transition-state theory on rev-vdW-DF2//r²SCAN+rVV10 gives the etch step (*GeH)(*Si)2SiH + HF(g) → (*Si)2SiHF + *GeH2 (HF breaking the Si-Ge dimer bond) on (100) surface of Si0.5Ge0.5 in the 2×1 reconstruction with one H at each end of every dimer (reacting Si initially bonded to H (1.49 Å), Si (2.35 Å), Si (2.36 Å) and Ge (2.46 Å), breaking the 2.46 Å bond, cell area 1.22 nm²) (remark: r2SCAN+rVV10 missed its lab check on barriers; one random arrangement of the alloy) a log10 of the rate constant of crossing the barrier in s⁻¹ (from the adsorbed state, 25 °C) of -9.0 and a log10 of the rate constant of crossing the barrier in s⁻¹ (from the adsorbed state, 250 °C) of 0.1.

ωB97M-V//r²SCAN+rVV10 predicts that the reaction Y* + 3 F* + Sn(acac)2(g) → YF2(acac)(g) + SnF(acac)(g) at the added Y atom (originally bonded to 6 F) on (010) surface of YF3 with one extra YF3 unit (1.66 nm² slab cell) (remark: r2SCAN+rVV10 missed its lab check on which materials etch) has an overall reaction energy per atom removed of 2.38 eV.